DFT results

According to DFT-HSE06, carbon on the silicon site near the interface of SiO2 with the polar faces of 4H-SiC (model 3) (in 4H-SiC, 1.6 Å from C-face SiO2/4H-SiC(000-1) interface 2, site coordinated by 4 C) (remark: one site in one model) has a net spin moment (charge state -2) of 0.00 μB, a length of the C atom's shortest bond, to C (charge state -2) of 1.577 Å and an intrinsic atomic orbital (IAO) charge of the C atom (charge state -2) of 0.07 e. At the DD-r²SCAN level, a Cu_i center in alpha-aluminum(III) oxide (total spin moment of 1 μB in the 0 charge state and 0 μB in the -1 charge state, with a metastable structure in the 0 charge state) (remark: one charge is never the lowest (negative U); one vibration describes it poorly; such barriers missed their lab check, and real ones can be far lower) shows a Marcus capture barrier (electron capture at charge 0) of 0.00 eV.